(1-ethyl-1,4-cyclohexadiene)(ethylbenzene)ruthenium adsorbed on a full inhibitor layer of aniline (bound by aniline → C6H6N* + ½ H2; 5.4 per nm²), less one molecule per cell, on bare Cu(111) (1.48 nm² cell) was studied in optB88-vdW//r2SCAN+rVV10 (remark: not checked against measurements), where its non-dissociative adsorption energy (negative if bound) equals -0.91 eV.

Within ωB97M-V//r2SCAN+rVV10, the reaction O-H* + MoO2Cl2 → O-MoO2Cl* + HCl at a full inhibitor layer of butylphosphonic acid (bound by BuPO3H2 + OH* → PC4H10O3* + H2O; 1.4 per nm²) on amorphous WO3 with an OH density of 4.1 nm⁻², as a model of native W oxide (slab cell with a surface area of 1.46 nm²) (remark: not checked against measurements; an unconfirmed saddle; one patch of a glass that a learned potential made) is found to have an apparent barrier (transition state vs. separated reactants) of -0.16 eV, an E_a from the adsorbed state of 0.55 eV and a change in transition-state energy due to the inhibitor (inhibited − uninhibited, most favorable site on each) of 0.05 eV.

The reaction [C2H3O2]* + Ru(cymene)(chd) → [C2H3O2]Ru(cymene)* + chd (Ru(cymene)(chd) = (1,3-cyclohexadiene)(p-cymene)ruthenium) at a full inhibitor layer of acetic acid (bound by AcOH → C2H3O2* + ½ H2; 5.6 per nm²), less one molecule per cell, on clean TiN(100) surface (slab cell with a surface area of 1.78 nm²) was studied in rev-vdW-DF2//r2SCAN+rVV10 (remark: not checked against measurements; a spectator ligand has slipped on or left its metal), where its reaction energy including product desorption, relative to the separated reactants equals 2.60 eV.

Within transition-state theory on ωB97M-V//r2SCAN+rVV10, the reaction Hf(NMe2)4 → HfC8H24N4(H)* (in which the surface's O-H bond parts, with what it took from the surface in brackets; Hf(NMe2)4 = tetrakis(dimethylamido)hafnium) on aminated m-HfO2(001) slab carrying bridge-bonded NH2 (3.8 nm⁻²) and bridge-bonded OH (3.8 nm⁻²) (1.06 nm² slab cell, gas phase at 10 Pa) (remark: r2SCAN+rVV10 missed its lab check on sticking probabilities; crowded by its periodic images; the slab has a lower form; with estimated vibrations) is found to have a lg(k/s⁻¹) for the reaction starting from the adsorbed state, 250 °C of 10.2.

Within transition-state theory on optB88-vdW//r2SCAN+rVV10, (cyclopentadienyl)trimethoxohafnium adsorbed on a full inhibitor layer of aniline (bound by aniline → C6H6N* + ½ H2; 2.7 per nm²), less one molecule per cell, on bare W(110) slab (1.48 nm² slab cell, gas phase at 10 Pa) (remark: not checked against measurements; with estimated vibrations) is found to have a base-10 logarithm of the equilibrium fractional coverage of the intact adsorbate at 250 °C, without reactions of -10.1.

Within HSE06-D3(BJ)//r2SCAN+rVV10, the reaction Mo(MeCp)(CO)2(NO) → Mo(MeCp)(CO)(NO)* + CO (Mo(MeCp)(CO)2(NO) = dicarbonyl(methylcyclopentadienyl)(nitrosyl)molybdenum) at a full inhibitor layer of acetic acid (bound by AcOH + OH* → C2H3O2* + H2O; 3.4 per nm²), less one molecule per cell, on amorphous SiO2 with 4.1 OH/nm² (slab cell with a surface area of 1.45 nm²) (remark: not checked against measurements; one patch of a glass that a learned potential made; the slab has a lower form) is found to have a ΔE_r for forming the adsorbed products from the non-interacting reactants of 0.86 eV and a reaction energy including product desorption, relative to the separated reactants of 0.99 eV.

Tricarbonyl(trimethylenemethane)ruthenium adsorbed on a full inhibitor layer of imidazole (bound by imidazole → C3H3N2* + ½ H2; 4.4 per nm²) on bare Ru(0001) slab (1.57 nm² slab cell, gas phase at 10 Pa) was studied in transition-state theory on rev-vdW-DF2//r2SCAN+rVV10 (remark: not checked against measurements; with estimated vibrations), where its base-10 logarithm of the equilibrium fractional coverage of the intact adsorbate at 250 °C, without reactions equals -8.9.

Dicarbonyl(cyclopentadienyl)(ethyl)ruthenium adsorbed on wurtzite-structure (B4) CoO(0001) with 5.7 bridging OH per nm², standing in for the native oxide of cobalt (slab cell with a surface area of 1.40 nm²) was studied in r2SCAN+rVV10 (remark: not checked against measurements), where its non-dissociative adsorption energy (negative if bound) equals -0.87 eV.